Computed values

Formula	Case	Method	Remark	Electronic energy change of the reaction, ΔE [eV]	Gibbs reaction energy at 200 °C, all gases at 1 bar each [eV]	Gibbs reaction energy at 300 °C, all gases at 1 bar each [eV]	Gibbs reaction energy at 400 °C, all gases at 1 bar each [eV]
reaction Ru(acac)2(CO)2(g) + 1/3 CH3CH(CH3)OH(g) → Ru(s) + Hacac(g) + 1/3 CH3C(CH3)O(g) + 10/3 CH2CO(g) + 1/3 CO2(g)	Hacac: acetylacetone (enol), acac: acetylacetonate	RPBE//rev-vdW-DF2	this method missed its lab check, putting depositions too far uphill	3.69	0.29	-0.33	-0.94